First-principles data

## Ag2TeI6 (P-31m), sheet, 2 layers
r²SCAN+D3(BJ) results
cleavage energy: 0.22 J/m²

## Ti2SnPtSe8 (C2/m), sheet, 2 layers
rVV10 results
cleavage energy: 0.42 J/m²

## silver technetium bromide Ag2TcBr6 (R-3), nanosheet, 2L
optB88-vdW results
cleavage energy: 0.40 J/m²

## GdSI (Pmmn), nanosheet, 1 ML
rVV10 results
cleavage energy: 0.26 J/m²

## ZrCl (P-3m1), sheet, 2 layers
r²SCAN+D3(BJ) results
cleavage energy: 0.33 J/m²

## rhodium nickel selenide RhNi3Se8 (P-3m1), nanosheet, 2L
rVV10 results
cleavage energy: 0.74 J/m²

## Hf3Te2 (I4/mmm), sheet, 3 layers
r²SCAN+rVV10 results
cleavage energy: 0.48 J/m²

## tin selenide (P21/m), nanosheet, 2L
LDA results
remark: doubtful: the cells may differ in a second way, such as a distortion that only some of them made, so their differences needn't come from the stated change
cleavage energy: 0.38 J/m²

## titanium ditelluride (R-3m), nanosheet, 4L
r²SCAN+D3(BJ) results
cleavage energy: 0.40 J/m²

## SnGe2Te3 (P3m1), nanosheet, 1 ML
r²SCAN+rVV10 results
cleavage energy: 0.80 J/m²

## tantalum molybdenum rhenium sulfide TaMoReS6 (Cm), nanosheet, 1 ML
rev-vdW-DF2 results
cleavage energy: 0.37 J/m²

## RhPCl2 (P3m1), nanosheet, 3L
r²SCAN+D3(BJ) results
cleavage energy: 0.35 J/m²

## ordered Hf0.5Ti0.5Se1.25Te0.75 (Pm), nanosheet, 1 ML
rVV10 results
cleavage energy: 0.39 J/m²

## TlCrO2Cl2 (Pmm2), nanosheet, 1 ML
r²SCAN+rVV10 results
cleavage energy: 0.24 J/m²

## tungsten ditelluride (P-6m2), nanosheet, 3L
vdW-DF-cx results
cleavage energy: 0.40 J/m²

## InGa5Te4S2 (Cm), sheet, 2 layers
MACE-MPA-0+D3(BJ) (machine-learned potential) results
cleavage energy: 0.26 J/m²

## ordered Zr0.75Ti0.25Se2 (R-3m), nanosheet, 2L
rev-vdW-DF2 results
cleavage energy: 0.32 J/m²

## niobium telluride Nb2Te (P4/nmm), nanosheet, 2L
rVV10 results
cleavage energy: 0.57 J/m²

## intermetallic TiBi (P4/nmm), nanosheet, 3L
rev-vdW-DF2 results
cleavage energy: 0.40 J/m²

## cadmium chloride (R-3m), nanosheet, 5L
r²SCAN+D3(BJ) results
cleavage energy: 0.21 J/m²

## ordered SnS0.25Se1.75 (Cm), nanosheet, 1 ML
PET-OMat-S+D3(BJ) (machine-learned potential) results
cleavage energy: 0.35 J/m²

## YPSe4 (P-1), nanosheet, 1 ML
r²SCAN+D3(BJ)-ATM results
cleavage energy: 0.23 J/m²

## ruthenium(III) iodide (R-3), nanosheet, 3L
r²SCAN+rVV10 results
cleavage energy: 0.28 J/m²

## GeSbTe (Pnna), sheet, 1 layer
rVV10 results
cleavage energy: 0.41 J/m²

## hafnium pentatelluride (Cm), nanosheet, 3L
LDA results
cleavage energy: 0.20 J/m²

## ordered Sn0.5Ge0.5S0.75Se1.25 (Pm), nanosheet, 3L
PET-MAD-S 1.6+D3(BJ) (machine-learned potential) results
cleavage energy: 0.34 J/m²

## Ca2SCl2 (R-3m), nanosheet, 3L
HSE06+D3 results
cleavage energy: 0.16 J/m²

## ordered Sb2S0.5Te2.5 (C2/m), nanosheet, 1 ML
rVV10 results
cleavage energy: 0.43 J/m²

## Mo2ReS4Se2 (Cm), nanosheet, 1 ML
r²SCAN+D3(BJ) results
cleavage energy: 0.43 J/m²

## MoVS3Se (Pm), nanosheet, 2L
r²SCAN+D3(BJ) results
cleavage energy: 0.49 J/m²

## scandium indium sulfide ScInS3 (Cmc21), nanosheet, 1 ML
HSE06+D3 results
cleavage energy: 0.24 J/m²

## ordered Hf0.6Ti0.4S0.4Se1.6 (C2/m), nanosheet, 2L
r²SCAN+D3(BJ) results
cleavage energy: 0.38 J/m²